First-principles data

Crystal & System & Functional & Remark & Core-level Cl 2p3/2 binding-energy shift (relative to Cl bonded to Si in gaseous SiMe2Cl2) [eV] \\
\hline
hydroxylated m-HfO$_2$($\bar{1}$11) slab with 2.3 singly coordinated and 2.3 bridge-bonded OH groups per nm² of surface & Cl atom (bonded to Hf of the surface) of intact adsorbed SiMe2Cl2, surface coverage 0.76 nm⁻² & HSE06 ΔSCF on r²SCAN+rVV10 geometries & not checked against measurements; partly dissociated, with a bond stretched by over 18%; at best metastable, as a reacted form is lower & -2.65 \\